{"compound": "GaSb (space group F-43m) doped with 2.7×10²⁰ cm⁻³ Mg occupying 1.56% of the Ga sublattice", "system": "periodic array of neutral dopants, at the undoped r2SCAN+rVV10 lattice", "method": "DFT (r2SCAN)", "remark": "not checked against measurements", "calculated band gap change due to dopant-induced lattice strain alone [eV]": -0.016}